First-principles data

α-cristobalite SiO$_2$(101) with 4.9 Q³ silanols/nm², C atom (in C12H15Hf; bonded to 3 H and C; one of 2 alike) of the adsorbed product of the step O-Hf(MeCp)2(OMe)* → O-HfH(MeCp)2* + H2C=O (earlier: Hf(MeCp)2Me(OMe) binds at O-H and loses Me as CH4), adsorption density 0.61 nm⁻² by PBEsol ΔSCF on r²SCAN+rVV10 geometries (remark: not checked against measurements; the product may have lower forms) => core-level C 1s binding-energy shift (relative to C bonded to 3 H and C in gaseous Hf(MeCp)2Me(OMe)) 0.13 eV